First-principles data

* reaction NiO(Cp)* → NiO* + (Cp)* on Ni(111): r²SCAN+rVV10//rev-vdW-DF2 (remark: the same calculation in rev-vdW-DF2 missed its lab check) ETS − EIS, with the adsorbed reactant as initial state 0.46 eV
* CH3CCHC(ads) → CH3C(ads) + CHC(ads) on mixed-terminated (Ni/Si) NiSi(111): RPBE//rev-vdW-DF2 ETS − EIS, with the adsorbed reactant as initial state 2.15 eV
* the reaction CH3C(C)C(C)CH3* → CH3C(C)C(C)CH2* + H* on Ru(10-11): r²SCAN+rVV10//rev-vdW-DF2 (remark: the same calculation in rev-vdW-DF2 missed its lab check) ETS − EIS, with the adsorbed reactant as initial state 0.86 eV
* CH3CH(ads) → CH2CH(ads) + H(ads) on TiSi(210) (Si termination, b < c < a setting): r²SCAN+rVV10//rev-vdW-DF2 (remark: the same calculation in rev-vdW-DF2 missed its lab check) ETS − EIS, with the adsorbed reactant as initial state 0.68 eV